Computed values

Crystal  Symmetry  System  Method  Remark  Result
F-covered amorphous Al$_{2}$O$_{3}$ (7.2 F atoms/nm²)  -  ligand transfer F* + NbCl5 → Cl* + NbFCl4, which hands Cl to a top Al atom (originally bonded to 2 O and 2 F), surface area of 1.11 nm² per cell  HSE06-D3(BJ)//r2SCAN+rVV10  not checked against measurements; one patch of a glass that a learned potential made; the surface is metastable, as it has a lower form  adsorption energy before reaction (negative if bound) -1.54 eV; ΔE (separated reactants → separated products) -0.01 eV; reaction energy from the separated reactants to the adsorbed products, before desorption -1.01 eV; reaction energy of the product desorption step 1.00 eV
a Ga vacancy near the interface of pseudomorphic Al0.25Ga0.75N on GaN(0001)  -  6.1 Å into the Al0.25Ga0.75N from interface 2, the N face, (000-1), of GaN against Al0.25Ga0.75N, at a site bonded to 4 N, Fermi level at the VBM of GaN, against α-Ga  HISS  one site in one model; the defect moves or rebonds away from this site; includes a wider rearrangement of the stack; not converged with the cell's size; a hybrid's energy for a metal is a doubtful reference; not checked against measurements  defect formation energy in charge state +4 4.84 eV; defect formation energy in charge state +3 5.24 eV
T-phase (P42/nmc) Hf$_{0.5}$Zr$_{0.5}$O$_{2}$ (112) film with 8 layers of metal ions and vacuum on both sides  -  Miller indices referred to a 3.6 × 3.6 × 5.2 Å cell, alternating Hf and Zr planes, 3 HF adsorbed per 37 Å² cell on each surface  r2SCAN+rVV10  not checked against measurements; it may have no barrier to the lower form; only metastable  surface relaxation of the metal-layer spacing d_1,2 compared with the bulk crystal (first layer outermost, mean of both surfaces) -9.4 %; surface relaxation of the metal-layer spacing d_2,3 compared with the bulk crystal (first layer outermost, mean of both surfaces) 3.6 %; surface relaxation of the metal-layer spacing d_3,4 compared with the bulk crystal (first layer outermost, mean of both surfaces) 4.5 %; surface relaxation of the metal-layer spacing d_4,5 compared with the bulk crystal (first layer outermost, mean of both surfaces) -4.6 %
α-quartz SiO$_{2}$  P3$_{2}$21, no. 154  sulfur atom occupying an oxygen lattice site complexed with a fluorine atom occupying an oxygen lattice site, charge 0, spin 1/2, about C1 symmetry, nucleus: O with 2 Si at 1.61 Å, 5.04 Å from the atom with the most spin  DD-PBE0 on HSE06 geometries  this charge is never the stable one  ¹⁷O Fermi contact term -3.24 MHz; electron–nuclear dipolar coupling constant T for ¹⁷O (A∥ = A$_{iso}$ + 2T) -0.47 MHz; ¹⁷O quadrupolar coupling constant C$_{Q}$ -5.68 MHz; atomic spin population (Voronoi partitioning) 0.006 electrons
Me2NH on bare Au(111)  -  adsorbed without dissociation, 0.86/nm²  r2SCAN+rVV10  this method missed its lab check; the real surface's reconstruction is left out  binding energy to the surface (negative if bound) -1.01 eV
gaseous VPhCl3  -  name: trichloro(phenyl)vanadium  ωB97M-V//ωB97X-D3(BJ)  -  energy of the optimised cation relative to the vertically ionised molecule -0.26 eV; energy change of the anion on relaxation from the neutral geometry -0.45 eV
bare Ir(111)  -  band of the wag of NH2 bonded to two Ir (the lower in wavenumber of 2 such; one mode per cell) at the reacting site after the step N2H4 → NH2* + NH2* (N2H4 dissociates at its N-N bond), 1.0 nm² cell  rev-vdW-DF2  not checked against measurements; the product may have lower forms  infrared intensity I$_{⊥}$ (per cell, field perpendicular to the surface plane) 0.0 km/mol
(CH$_{3}$)$_{3}$CN elimination from Mo((CH$_{3}$)$_{3}$CN)2(N(CH$_{3}$)$_{2}$)2* to Mo((CH$_{3}$)$_{3}$CN)(N(CH$_{3}$)$_{2}$)2* + (CH$_{3}$)$_{3}$CN* on Mo(321) with a NH precoverage of 9.0 per nm²  -  in-plane cell area 1.67 nm²  r2SCAN+rVV10//rev-vdW-DF2  the same calculation in rev-vdW-DF2 missed its lab check on clean surfaces' barriers; the barrier may be far too high, as the path may not begin at the reactant's lowest pose; the layer rearranges into a higher form than its reference, and a lower one may exist; the search may have missed a lower arrangement of the layer; DFT didn't follow the whole path; the clean surface's value is doubtful  change in apparent activation energy relative to the clean surface, both measured from the gas phase 5.16 eV
AlN  -  silver atom occupying an aluminum lattice site, M$_{tot}$ = 1 μ_B at q = -1, M$_{tot}$ = 0 μ_B at q = -2  r2SCAN meta-GGA  this method missed its lab check  double acceptor level (-1/-2) above E$_{v}$ 2.07 eV; double acceptor level (-1/-2) below E$_{c}$ 2.84 eV
amorphous gallium-zinc oxide (1:2 Ga:Zn)  -  Zn atom (bonded to 5 O; to 4 O without the defect; 3.94 Å from the defect) at an O vacancy (charge +2; the missing O was bonded to 2 Ga and 2 Zn; nearest metals Zn at 2.1 Å, Ga at 2.5 Å, Ga at 2.6 Å, Ga at 2.6 Å and Zn at 2.7 Å)  r2SCAN meta-GGA  such values missed their lab check; a learned potential made the glass  zinc-67 quadrupolar coupling C_Q 26.5 MHz; EFG asymmetry parameter η 0.65
baddeleyite-type HfO$_{2}$  -  lithium interstitial defect complexed with a nitrogen atom occupying an oxygen lattice site, charge 0, on the O site with 4 Hf at 2.14 to 2.25 Å, atom: Li with 4 O at 1.82 to 2.15 Å, 1 N at 2.09 Å and 3 Hf at 2.40 to 2.81 Å, part of the defect  PBEsol ΔSCF on r2SCAN geometries  such values missed their lab check, which had only other elements  Li 1s XPS chemical shift vs. Li on the Hf site (q = -3) 0.47 eV
Y-Nb co-doped Pbcn HfO$_{2}$ (6.25 cat.% Y, 6.25 cat.% Nb)  -  polar-phase (001) in-plane lattice, ε$_{∥}$ = -2%, this phase in its lowest-energy epitaxial orientation, single quasirandom Hf$_{28}$Y$_{2}$Nb$_{2}$O$_{64}$ supercell  r2SCAN+rVV10  -  average Bader charge of Y 2.26 e; average Bader charge of Hf 2.73 e; average Bader charge of Nb 2.90 e; average Bader charge of O -1.36 e
aqueous cleavage of the Si-Ge bond of Si(OH)2-Ge on an edge of a ten-atom cage cut from silicon and capped with H, as on a (100) face, with Si elsewhere (a cluster model of SiGe) by water  -  associative pathway in pure water, 3 extra explicit H2O  ωB97M-V/C-PCM//B3LYP-D4  this method missed its lab check; ωB97M-V's barriers for Ge and SiGe are far above those from measured etch rates  overall free-energy barrier ΔG‡ (25 °C, largest climb from the reactants or any earlier minimum) 60.1 kJ/mol; decadic logarithm of the Eyring–Polanyi rate per bond in s⁻¹ at 25 °C in neat water 2.3
amorphous indium-gallium oxide (2:1 In:Ga)  -  O atom (neighbours Ga at 1.97 Å (which has 4 O), In at 2.17 Å (5 O), In at 2.22 Å (6 O), In at 2.24 Å (5 O); 2.65 Å from the defect) at an O vacancy (charge 0; the missing O was bonded to 4 In; nearest metals In at 1.8 Å, In at 1.9 Å, In at 2.4 Å, In at 2.5 Å and Ga at 3.5 Å)  r2SCAN ΔSCF  not checked against measurements; a learned potential made the glass  oxygen 1s core-level binding energy minus its mean value in the film without defects 0.69 eV
gallium vacancy near the interface of SiO$_{2}$ with the two polar faces of Al$_{0.25}$Ga$_{0.75}$N  -  0.8 Å into the Al0.25Ga0.75N from interface 1, the metal face, (0001), of Al0.25Ga0.75N against SiO2, at a site bonded to 3 N + 1 O, Fermi level at the VBM of Al0.25Ga0.75N, against α-Ga  HISS  one site in one model; includes a wider rearrangement of the stack; a hybrid's energy for a metal is a doubtful reference; not checked against measurements  defect formation energy in charge state +2 1.53 eV; defect formation energy in charge state +1 3.84 eV; defect formation energy in charge state 0 6.67 eV; defect formation energy in charge state -2 11.77 eV
rhombohedral BaTiO$_{3}$  -  iridium atom occupying a titanium lattice site, using elemental reference phases for the atomic chemical potentials  r2SCAN with HSE06 band edges  not checked against measurements  formation energy with the Fermi level at midgap 8.05 eV; defect charge state q (E$_{F}$ at midgap) -1 e